Formula, Symmetry, Method, Compression modulus [GPa]
hexagonal BaAu3Ag2, P6/mmm, MACE-MPA-0 (machine-learned potential), 63